Calculated properties

Within WC, Ti3CN2 (space group I4/mmm, tetragonal) (keeping the Zr3CN2 lattice) is found to have a density of states N(E) averaged over approximately EF ± 0.2 eV of 0.460 states/eV per atom.